| Formula | System | Functional | Remark | Result |
|---|---|---|---|---|
| pristine amorphous InGaZnO₄ surface | etch step HF(g) → F (on 1 Zn) + H (on 1 O) (HF splitting its H-F bond, starting over Zn and O), in-plane supercell area: 1.16 nm2 | r²SCAN+rVV10 | one patch of a glass that a learned potential made | ZPE correction to E_ads before reaction 0.07 eV; zero-point energy correction to the reaction energy, from separated reactants to product 0.10 eV |
| Si(100)-(2×1), with one Cl on each dimer atom | etch step (*Si)2(*SiCl)GeCl + Cl2(g) → (*Si)2GeCl2 + *SiCl2 (Cl2 breaking the Ge-Si dimer bond; Ge in place of the reacting Si atom), 1.18 nm² cell | r²SCAN+rVV10 | - | ZPE correction to E_ads before reaction 0.01 eV; zero-point energy correction to the reaction energy, from separated reactants to product 0.04 eV |
| α-cristobalite SiO2(101) with 4.9 single silanols per nm² | reaction O-HfCl3* + NH3 → O-HfCl2(NH2)* + HCl (co-reactant's ligand exchange; following O-H* + HfCl4 → O-HfCl3* + HCl; the grafted Hf is bonded to one O and one OH of the surface), 1.63 nm² cell | r²SCAN+rVV10 | - | ZPE(adsorbed state before reaction) − ZPE(separated reactants) 0.13 eV; zero-point energy correction to the reaction energy from the separated reactants to the separated products -0.10 eV |
| germanium (100) surface in the 2×1 reconstruction with one bromine atom at each end of every dimer | etch step (*Ge)2GeBr2 + HF(g) → (*Ge)GeBr2F + *GeH (HF breaking the Ge-Ge back bond; once the site has reacted with 1 Br2), lateral cell size: 1.28 nm² | r²SCAN+rVV10 | includes the strain of a crowded layer | ΔE_ZPE of adsorption into the pre-reaction state 0.05 eV |
| Si₀.₅Ge₀.₅(100)-2×1 capped with one F per dimer atom | etch step (*Ge)SiF3 + H(g) → *Ge• + SiHF3(g) (H• breaking the last Si-Ge back bond, from the Si side; once the site has reacted with 2 F2), site with one Si atom initially bonded to three F (1.56, 1.59, 1.59 Å) and one Ge (2.36 Å), 1.22 nm² surface cell | r²SCAN+rVV10 | one random arrangement of the alloy | ZPE correction to E_ads before reaction 0.03 eV; zero-point energy correction to the reaction energy, from separated reactants to separated products 0.20 eV |
| LaF₃ surface with (0001) orientation | ligand transfer F* + SiCl2(CH3)2 → Cl* + SiFCl(CH3)2, which hands Cl to a top La atom (originally bonded to 9 F), in-plane supercell area: 1.33 nm2 | r²SCAN+rVV10 | - | ZPE correction to E_ads before reaction 0.02 eV |
| fluorinated wurtzite ZnO(10-10), with 11.9 F per nm² | ligand transfer F* + BCl3 → Cl* + BFCl2, which hands Cl to a top Zn atom (originally bonded to 4 F and 1 O), 1.34 nm² cell | r²SCAN+rVV10 | the surface is metastable, as it has a lower form | ZPE correction to E_ads before reaction 0.03 eV; zero-point energy correction to the reaction energy, from separated reactants to separated products 0.02 eV |
| amorphous Si3N4 with 4.3 NH2 and 4.3 NH per nm² | etch step (*N)2(*NH)Si(NH2) + H2O(g) → (*N)2(*NH)Si(OH) + NH3(g) (H2O replacing NH2), at the Si that starts bonded to N at 1.71, N at 1.71, N at 1.81 and N at 1.85 Å, whose 1.71 Å bond breaks, 1.16 nm² cell | r²SCAN+rVV10 | one patch of a glass that a learned potential made; one site of one small amorphous model; the surface is metastable, as it has a lower form | ΔE_ZPE of adsorption into the pre-reaction state 0.11 eV |